First-principles data

- Cu3(PO4)2 (P-1): r²SCAN rms displacement along one axis at 298 K (Cu) 0.092 Å, rms displacement along one axis at 298 K (P) 0.070 Å, rms displacement along one axis at 298 K (O) 0.090 Å
- lithium gold fluoride (LiAuF6) (R-3): r²SCAN (remark: without LO-TO splitting) highest zone-center phonon 627 cm⁻¹